Ta₂Nb in No. 139 by HSE03+SOC → bulk modulus 196 GPa
CuGePTe in No. 160 by PET-OMAD-S (machine-learned potential) → bulk modulus 66 GPa
TaPd2 in Cmcm by MACE-MPA-0 (machine-learned potential) (remark: doubtful) → bulk modulus 216 GPa
Mg₂Si₂PSbAs₂ in No. 5 by PBEsol → bulk modulus 60 GPa
Mn₂FeIn in No. 123 by PBEsol → bulk modulus 112 GPa
Ga₇P₅As₂ in No. 160 by PBEsol → bulk modulus 80 GPa
PtAg₅ in No. 65 by PBEsol → bulk modulus 141 GPa
PdSiGe in No. 31 by PET-OMat-S (machine-learned potential) → bulk modulus 112 GPa
La₃Si₂N₃O₄ in No. 119 by MACE-MPA-0 (machine-learned potential) → bulk modulus 176 GPa
RbCsHgTe in No. 216 by PBEsol → bulk modulus 14 GPa
ScIn₃GaN₅ in No. 160 by HISS → bulk modulus 166 GPa
GaAl6P3As4 in C2/m by PBEsol → bulk modulus 94 GPa
sodium pentasulfide (Na₂S₅) in No. 12 by PBEsol → bulk modulus 29 GPa
V₂Mn₃ in No. 139 by PET-OMat-S (machine-learned potential) → bulk modulus 193 GPa
Cs₂RbNa₃As₂ in No. 166 by SevenNet-l3i5 (machine-learned potential) → bulk modulus 12 GPa
IrRh₂Pt in No. 139 by PBEsol → bulk modulus 319 GPa